Simulation summary

| crystal | theory | remark | result |
|---|---|---|---|
| SnS containing 10^16.4 Na atoms/cm³, grown at 700 °C and anion richness 1 (0 = anion-poor, 1 = anion-rich) | VASP (PBEsol with hybrid band edges) | - | log₁₀ of the valence-band hole concentration in cm⁻³ 19.87; log₁₀ of the solubility C_sol in cm⁻³ 20.55; supersaturation Δμ -1.01 eV |
| Ge with 50% Si, doped with 10^17.9 cm⁻³ Ga, grown at 750 °C | Our DFT code (r²SCAN) | - | log₁₀ of the valence-band hole concentration in cm⁻³ 17.81; acceptor ionization energy E_A 0.0241 eV; supersaturation Δμ -0.883 eV |
| SnO containing 10^15.4 Na atoms/cm³, grown at 450 °C and anion richness 0.2 (0 = anion-poor, 1 = anion-rich) | VASP (PBEsol with hybrid band edges) | - | log₁₀ of the valence-band hole concentration in cm⁻³ 16.22; log₁₀ of the solubility C_sol in cm⁻³ 18.48; supersaturation Δμ -0.463 eV |
| ZnTe containing 10^18.3 Li atoms/cm³, grown at 1000 °C and anion richness 0.2 (0 = anion-poor, 1 = anion-rich) | Our DFT code (r²SCAN) | - | log₁₀ of the valence-band hole concentration in cm⁻³ 18.30; acceptor ionization energy E_A 0.0447 eV; log₁₀ of the solubility C_sol in cm⁻³ 20.57; supersaturation Δμ -0.689 eV |
| InSe with 40% GaSe, doped with 10^16.7 cm⁻³ Cd, grown at 650 °C with anion share 0.89 | VASP (PBEsol with hybrid band edges) | an upper limit | log₁₀ of the valence-band hole concentration in cm⁻³ 0.0000 |
| CuGaO₂:Mg ([Mg] = 10^15 cm⁻³, growth temperature 670 °C, anion share 0.4, Cu share 1) | Our DFT code (r²SCAN) | - | log₁₀ of the valence-band hole concentration in cm⁻³ 18.81; log₁₀ of the solubility C_sol in cm⁻³ 21.48; supersaturation Δμ -1.56 eV |
| MoS₂ containing 10^17.6 Nb atoms/cm³, grown at 1100 °C and anion richness 0.85 (0 = anion-poor, 1 = anion-rich) | VASP (PBEsol) | - | log₁₀ of the valence-band hole concentration in cm⁻³ 17.33; acceptor ionization energy E_A 0.0980 eV; log₁₀ of the solubility C_sol in cm⁻³ 20.98; supersaturation Δμ -1.56 eV |
| GaSe containing 10^17.4 Cd atoms/cm³, grown at 900 °C and anion richness 0.7 (0 = anion-poor, 1 = anion-rich) | Our DFT code (r²SCAN) | - | log₁₀ of the valence-band hole concentration in cm⁻³ 17.03; log₁₀ of the solubility C_sol in cm⁻³ 18.47; supersaturation Δμ -0.376 eV |
| InAs–GaAs alloy (47% GaAs) doped with Zn to 10^18.7 cm⁻³, grown at 900 °C, anion share 0.2 and a hydrogen partial pressure of 10^−1 bar, with a post-growth anneal at 400 °C | Our DFT code (r²SCAN) | - | log₁₀ of the valence-band hole concentration in cm⁻³ 18.70; acceptor ionization energy E_A 0.0188 eV; log₁₀ of the solubility C_sol in cm⁻³ 20.29; supersaturation Δμ -0.662 eV |
| GaAs–AlAs alloy (47% AlAs) doped with Zn to 10^18.4 cm⁻³ and grown at 900 °C at anion share 0.55 | Our DFT code (r²SCAN) | - | log₁₀ of the valence-band hole concentration in cm⁻³ 18.17; acceptor ionization energy E_A 0.0512 eV; supersaturation Δμ -0.960 eV |
| 4H-SiC, doped with 10^20.3 cm⁻³ Al, grown at 1200 °C with anion share 0.9 | Our DFT code (r²SCAN) | - | log₁₀ of the valence-band hole concentration in cm⁻³ 20.11; base-10 logarithm of the compensating charge per cubic centimeter 16.25; supersaturation Δμ 0.601 eV |
| germanium (dopant: gallium, concentration: 10^20.42 atoms/cm³, growth temperature: 700 °C) | VASP (PBEsol) | - | log₁₀ of the valence-band hole concentration in cm⁻³ 20.42; acceptor ionization energy E_A 0.00790 eV |